DFT results

According to r²SCAN, ScMgGe (Pnma) has a m(Sc) of 0.21 μB.

According to r²SCAN, CaZn₂GaGe (Imm2) has a Ga quadrupolar coupling magnitude of 17.9 MHz, a highest Ga NQR frequency of 10.2 MHz, a Ge-site V_zz of 2.72 ×10²¹ V/m², an EFG asymmetry (Ge) of 0.15, a Ge quadrupolar coupling magnitude of 12.9 MHz and a highest Ge NQR frequency of 2.15 MHz.

At the r²SCAN level, Ca₃Ag₂In₇ (R-3m) shows a mean Bader charge on calcium atoms of 1.36 e, a mean Bader charge on silver atoms of -0.55 e and a mean Bader charge on indium atoms of -0.43 e.

At the r²SCAN level, ordered Li₂PtCd₀.₅Zn₀.₅ (P-4m2) shows a width of the hyperbolic frequency range of 0.00 eV and an average interband ε₂ between 800 and 2500 nm of 30.

According to r²SCAN+U shifted to the HSE06 gap, FePdTeO6 (C2) has a refractive index at 589 nm at 22° to the c axis of 2.05, a refractive index at 589 nm for light polarized along b of 2.40 and a n(589 nm) at 22° from the a axis of 2.58.

According to r²SCAN+U, Ba₃YMo₂O₉ (Cm) has a formation energy of -2.9 eV per atom.

At the r²SCAN level, D019 YMg3 (P63/mmc) shows a formation energy of -0.1 eV per atom.

According to HSE06, Na₂Cu₅Si₄O₁₄ (P-1) has a calculated bandgap of 4.0 eV.

According to r²SCAN, ZrMnAl₅ (P4/mmm) (remark: metallic, and in good metals electrons carry most of the heat) has a K/μ of 1.47, a longitudinal sound velocity of 6.94 km/s, a transverse acoustic velocity of 4.15 km/s, a v_m of 4.59 km/s, a Debye temp. of 534 K and a lower limit of lattice thermal conductivity of 1.3 W m-1 K-1.

According to r²SCAN+rVV10, Bi2Te3-type In2Te3 (R-3m) has an ε_2^inter(3 eV) of 13 and an ε_2^inter(5 eV) of 9.6.

At the r²SCAN level, Mg₂HfRh₄Ga (P4/mmm) shows a DOS at E_F of 0.21 per eV per atom.

According to r²SCAN, Sc4GaAlN2 (P-6m2) has a mean Bader charge on scandium atoms of 1.61 e, a mean Bader charge on gallium atoms of -1.27 e, a mean Bader charge on aluminum atoms of -1.20 e and a mean Bader charge on nitrogen atoms of -1.98 e.

According to r²SCAN, AgMnIrO₆ (P-31c) has a number of 2p electrons per oxygen atom in filled states of 4.8 and a normalized first moment of the occupied O 2p projected density of states about E_F of -3.93 eV.

At the r²SCAN+rVV10 level, WMoSe2S2 (P-6m2) shows an electron effective mass of 0.64 m_0.

According to r²SCAN+rVV10, CeAg3I8 (R-3m) has an Ag–I nearest-neighbor distance of 2.88 Å and a Ce–I nearest-neighbor distance of 3.03 Å.

According to r²SCAN, Tm(HCO2)3 (R3m) has a m_e* in the ab plane of 1.2 m_0 and an electron effective mass along c of 1.6 m_0.

According to r²SCAN, VCuZn6 (Amm2) has an intraband plasma frequency of 3.05 eV, an rms band velocity at the Fermi level of 4.24 ×10⁵ m/s, a bulk resistivity × electron mean free path of 24.4 ×10⁻¹⁶ Ω m², an ω_p,min of 2.75 eV, a largest principal plasma frequency of 3.53 eV and a resistivity × MFP along the best axis of 19.1 ×10⁻¹⁶ Ω m².

At the r²SCAN level, RbZn(HSeO₃)₂Br (P2/c) shows a number of 4p electrons per selenium atom in filled states of 2.1, a band center ε_4p − E_VBM of occupied Se states of -4.83 eV, a number of 4p electrons per bromine atom in filled states of 5.7, a band center ε_4p − E_VBM of occupied Br states of -0.80 eV, a number of 2p electrons per oxygen atom in filled states of 4.9 and a band center ε_2p − E_VBM of occupied O states of -3.03 eV.

According to r²SCAN, Y2NiAs (Amm2) has a formation energy of -1.0 eV per atom.

At the r²SCAN level, Sc₅Ni₆Al (Immm) shows a number of 3d electrons per scandium atom in filled states of 2.0, a normalized first moment of the occupied Sc 3d projected density of states about E_F of -2.29 eV, a number of 3d electrons per nickel atom in filled states of 8.9, a normalized first moment of the occupied Ni 3d projected density of states about E_F of -2.13 eV, a number of 3p electrons per aluminum atom in filled states of 2.7 and a normalized first moment of the occupied Al 3p projected density of states about E_F of -3.32 eV.

At the r²SCAN level, Li₄Cu₃CrO₈ (R-3m) shows a Cr–O nearest-neighbor distance of 1.96 Å, a Cu–O nearest-neighbor distance of 2.00 Å and a Li–O nearest-neighbor distance of 2.10 Å.

At the r²SCAN+rVV10 level, NbNi₂S₃ (P2₁/m) shows an optical dielectric constant (real part, 633 nm) of 8.3 and an imaginary dielectric function ε_2(633 nm) of 12.

According to r²SCAN, Y₄InC₂Bi (P-6m2) has a G of 47.4 GPa, an E-modulus of 118 GPa, a negative ratio of transverse to axial strain of 0.25, a calculated density of 6.38 g cm⁻³, an incompressibility K of 79.3 GPa and a universal anisotropy of 0.07.

At the r²SCAN+rVV10 level, La₄SbTe₂S (P2/m) shows a reflectivity at 450 nm of 27 %, a reflectivity at 550 nm of 24 %, a reflectivity at 633 nm of 19 % and a reflectivity at 650 nm of 18 %.

At the r²SCAN level, Y2Co (C2/m) shows a magnetic moment of 0.0 Bohr magnetons per atom.

According to r²SCAN, Y3RhPd (P-1) has a second-order elastic constant C45 of 6.2 GPa, a second-order elastic constant C46 of 0.8 GPa and a second-order elastic constant C56 of 3.0 GPa.

According to r²SCAN, BaAg₄Sb₂ (P4₂/mnm) has an Ag–Sb nearest-neighbor distance of 2.86 Å and a Ba–Sb nearest-neighbor distance of 3.44 Å.

According to r²SCAN, Ta9O21(AsO4) (I-4) has a first-order pressure coefficient of the electronic gap of 21.3 meV/GPa, a calculated ∂E_g/∂(ln V) of -4.03 eV, a calculated direct band gap deformation potential ∂E_g,dir/∂ln V of -2.99 eV and an incompressibility K of 190 GPa.

At the r²SCAN level, ordered Zr₀.₅Ti₁.₅Rh (P4mm) shows a reflectivity at 450 nm of 56 %, a reflectivity at 550 nm of 63 %, a reflectivity at 633 nm of 60 % and a reflectivity at 650 nm of 60 %.

According to r²SCAN, Sr3Mg2Au3Sn (Amm2) has an ε_2^inter(3 eV) of 6.7 and an ε_2^inter(5 eV) of 5.2.

According to r²SCAN+rVV10, C₉H₆F₃NOS (P2₁) has an electron density-of-states effective mass of 9.7 m_0, a 300 K effective density of conduction-band states N_C of 7.6e+20 cm⁻³, an energy separation between the two lowest conduction bands of 0.00 eV, an effective mass (holes) of 3.3 m_0, a density-of-states mass m_d* for holes of 7.6 m_0 and an effective DOS N_v (T = 300 K) of 5.2e+20 cm⁻³.

According to r²SCAN, LaNiIrSnP (P4/nmm) has a volume per atom of 19 Å³/atom.